Crystal, Space group, Functional, Resistivity times mean free path along worst axis [×10⁻¹⁶ Ω m²]
LaB2C2, I4/mcm, DFT-r2SCAN, 23.4
SnPt2Rh8, No. 12, DFT-r2SCAN, 12.5